crystal  symmetry  method  result
Cs8HfMo6O24  C2/m  r2SCAN  effective mass of electrons at an angle of 16° to the normal of the (100) plane 4.0 m0; effective mass of electrons at an angle of 16° to the crystallographic c axis 23 m0; me* along b 35 m0
CaBr2·2H2O  C2/m  r2SCAN+rVV10  electron effective mass along a direction 19° from [101] 0.37 m0; me* along b 0.38 m0; electron effective mass along a direction 16° from [10−1] 0.46 m0
Cs2LiIrCl6  P-3m1  r2SCAN+rVV10  me* in the ab plane 1.4 m0; electron effective mass along the c axis 24 m0
Cs5AgPoO2  P4/mmm  r2SCAN+rVV10  me* in the ab plane 0.93 m0; electron effective mass along the c axis 0.40 m0
BaCoPuO5  C2/c  r2SCAN+U  effective mass of electrons at an angle of 5° to the crystallographic c axis 3.8 m0; me* along b 5.9 m0; effective mass of electrons at an angle of 5° to the normal of the (100) plane 8.6 m0
BaSrNI  R-3m  r2SCAN+rVV10  me* in the ab plane 0.50 m0; electron effective mass along the c axis 0.67 m0
NaAg2IrCl6  R-3  r2SCAN  me* in the ab plane 3.3 m0; electron effective mass along the c axis 2.2 m0
RbK2YbV2O8  P-3m1  r2SCAN  me* in the ab plane 34 m0
lithium oxide  P42/mnm  r2SCAN  me* in the ab plane 0.51 m0; electron effective mass along the c axis 0.94 m0
Gd2GeAt2  R-3m  r2SCAN+rVV10  me* in the ab plane 0.32 m0; electron effective mass along the c axis 12 m0
Mg2CoNpO6  R3  r2SCAN+U  me* in the ab plane 4.0 m0; electron effective mass along the c axis 4.9 m0
TlUWO6  Imma  r2SCAN+U  electron effective mass along a 0.67 m0; electron effective mass along the c axis 1.0 m0; me* along b 1.9 m0
CsRbSiS3  C2/m  r2SCAN+rVV10  electron effective mass along a direction 14° from [101] 0.74 m0; me* along b 1.2 m0; electron effective mass along a direction 8° from [10−1] 4.0 m0
Rb2NbSe2S  C2/m  r2SCAN+rVV10  electron effective mass along a direction 14° from [101] 0.99 m0; me* along b 2.5 m0; electron effective mass along a direction 9° from [10−1] 2.6 m0
Sr3BiN  P63/mmc  r2SCAN+rVV10  me* in the ab plane 0.16 m0; electron effective mass along the c axis 0.083 m0
MnPaReO6  P-31c  r2SCAN+U  me* in the ab plane 6.3 m0; electron effective mass along the c axis 11 m0